Simulation summary

## tetragonal dititanium nitride (Ti₂N) in P4₂/mnm, no. 136, argon trapped by the nitrogen vacancy, Ar next to 6 Ti
r2SCAN+rVV10 on rescaled r2SCAN geometries results
remark: not checked against measurements
vacancy trapping energy of interstitial argon neglecting zero-point energy (positive when trapping is favorable): 1.10 eV
energy released when the vacancy captures an interstitial Ar atom (positive if exothermic, with r²SCAN zero-point correction): 1.09 eV

## the intermediate in the aqueous cleavage of the Ge-Si bond of GeH(SiH3)2-SiH3 (a cluster model of SiGe) by OH⁻ with N(CH3)4⁺, 3 further explicit waters, etchant at 1 mol/L, its parts already together, direct path with no adduct; at this point: with the bond broken and a new group on the center
B3LYP-D4/C-PCM results
germanium–silicon separation along the bond to the leaving group: 4.211 Å
new-bond length d(Ge–O): 1.843 Å
angle of the new bond relative to the bond to the leaving group: 48 degrees

## β-Si₃N₄(0001) with NH₂ and NH coverages of 6.0 and 6.0 nm⁻², etch step (*N)SiF3 + COF2(g) → *N(COF) + SiF4(g) (COF2 breaking the last Si-N back bond; once the site has reacted with 2 HF; the site also has a dative bond), 1.50 nm² cell
HSE06-D3(BJ)//r2SCAN+rVV10 with a ωB97M-V cluster correction results
remark: not checked against measurements; the reference surface relaxed to a lower form
ΔE_ads prior to reaction (< 0 when bound): -0.40 eV

## gaseous RuI(CO)3, name: tricarbonyliodoruthenium
G0W0@ωB97X-D3(BJ)//ωB97X-D3(BJ) results
remark: not checked against measurements
negative of the energy of occupied level 13 relative to vacuum, counted from the highest, degenerate levels grouped: 17.3 eV
negative of the energy of occupied level 14 relative to vacuum, counted from the highest, degenerate levels grouped: 19.6 eV
negative of the energy of occupied level 15 relative to vacuum, counted from the highest, degenerate levels grouped: 19.9 eV
negative of the energy of occupied level 16 relative to vacuum, counted from the highest, degenerate levels grouped: 20.2 eV
negative of the energy of occupied level 17 relative to vacuum, counted from the highest, degenerate levels grouped: 35.7 eV

## HCOOH* → COOH* + H* on Rh(211) precovered with 5.6 Cl/nm², 1.07 nm² cell
harmonic transition-state theory on optB88-vdW//rev-vdW-DF2 results
remark: the same calculation in rev-vdW-DF2 missed its lab check on clean surfaces' barriers; the barrier may be too high, as the path starts above the reactants' lowest state
base-10 logarithm of the forward reaction rate constant in s⁻¹ at 200 °C: 5.5
base-10 logarithm of the forward reaction rate constant in s⁻¹ at 300 °C: 6.6
base-10 logarithm of the forward reaction rate constant in s⁻¹ at 400 °C: 7.4

## monoclinic HfO2(010) between TiN(001) electrodes with 7.5 more O per nm², Hf atom (bonded to 6 O at 1.94 to 2.23 Å; 2.9 Å from the defect's centre; 3.0 Å into the monoclinic HfO2(010) from the electrode's outer plane) at H on O's site (2.0 Å into the monoclinic HfO2(010) from the electrode's outer plane) in a stack
LAK ΔSCF on r2SCAN geometries results
remark: atoms' shifts narrowly missed their lab check; one small model of the interface; includes a wider rearrangement of the stack; atoms move off their sites; the shift's zero is unsure by a few tenths of an eV; the frozen core made Hf's shifts 21% too large in test molecules
binding-energy shift of the Hf 4f photoelectron line from its mean position in defect-free m-HfO₂(010) at 3–5.5 Å from the metal: -0.21 eV

## amorphous ternary oxide containing indium and zinc in a mole ratio of 1 to 5, O atom (bonded to 2 In and 2 Zn; 3.11 Å from the defect) at interstitial H (charge -1; as H on metal; nearest metals Zn at 1.6 Å, In at 1.9 Å, Zn at 2.2 Å, Zn at 3.1 Å and In at 3.2 Å)
LAK on r2SCAN geometries results
remark: such values missed their lab check; a learned potential made the glass; usually not the lowest form at this charge; includes a lasting rearrangement of the glass
C_Q (e²qQ/h) of ¹⁷O: 2.15 MHz

## (101) surface of α-cristobalite SiO₂ with 4.9 Q³ silanols/nm², band of the Hf-O stretch of OH bonded to Hf (the higher in wavenumber of 2 such; one mode per cell) at the reacting site after the step O-HfCl2(OH)* + H2O → O-HfCl(OH)2* + HCl (earlier: HfCl4 binds at O-H and loses Cl as HCl, then H2O replaces the grafted group's Cl with OH, releasing HCl), 1.6 nm² cell
r2SCAN+rVV10 results
remark: such values missed their lab check in r2SCAN+rVV10; the product may have lower forms; less sure, as it couples to atoms that were held
harmonic frequency: 717 cm-1
harmonic wavenumber after deuteration (H → D): 694 cm-1

## AlN(101̄0) with one OH on each top Al and one H on each top N, after adsorption of 8.6 HCl per nm², removal of one surface atom as NH3(g), 0.93 nm² cell
rev-vdW-DF2//r2SCAN+rVV10 results
remark: not checked against measurements; a rebuilt layer, which a real surface needn't reach; an upper bound; the starting surface has a lower form
removal energy at the easiest site found, with any ligands taken from the surface: 1.71 eV

## amorphous ternary oxide containing gallium and zinc in a mole ratio of 2 to 1, O atom (bonded to 1 Ga and 2 Zn; 3.32 Å from the defect) at interstitial H (charge +1; as a hydroxyl; nearest metals Zn at 2.4 Å, Ga at 2.4 Å, Ga at 2.6 Å, Zn at 2.6 Å and Ga at 2.8 Å)
HSE06 on r2SCAN geometries results
remark: such values missed their lab check; a learned potential made the glass; includes a lasting rearrangement of the glass
C_Q (e²qQ/h) of ¹⁷O: 4.98 MHz

## the aqueous oxidation of the Si-Ge bond of SiF3-Ge(SiH3)3 (a cluster model of SiGe) by HO2⁻, 3 further explicit waters, etchant at 1 mol/L, multistep oxidation
ωB97M-V/SMD//B3LYP-D4 results
remark: this method missed its lab check; ωB97M-V's barriers for Ge and SiGe are far above those from measured etch rates
overall free-energy barrier ΔG‡ (25 °C, largest climb from the reactants or any earlier minimum): 39.7 kJ/mol
decadic logarithm of the Eyring–Polanyi rate per bond in s⁻¹ at 25 °C with etchant at 1 mol dm⁻³: 5.8

## rutile GeO2 in P42/mnm, Al on Ge's site next to Ga on Ge's site, charge -1, spin 1/2, about Cs symmetry, nucleus: Ga with 6 O at 1.89 to 2.05 Å, part of the defect, 2.05 Å from the atom with the most spin
DD-PBE0 on HSE06 geometries results
⁶⁹Ga quadrupole coupling constant: -13.8 MHz
N↑ − N↓ in the atom's Voronoi cell: -0.005 electrons